{"formula": "Tc2NbHf", "sg": "Fm-3m, cubic", "xc": "r²SCAN", "net spin moment [μB/atom]": 0.00}
{"formula": "ZnLiBO3", "sg": "C2221, orthorhombic", "xc": "r²SCAN", "net spin moment [μB/atom]": 0.00}
{"formula": "Ru5Sc2B4", "sg": "Pbam, orthorhombic", "xc": "r²SCAN", "net spin moment [μB/atom]": 0.00}
{"formula": "ZnCs4SbCl3", "sg": "P3m1, trigonal", "xc": "r²SCAN+rVV10", "net spin moment [μB/atom]": 0.00}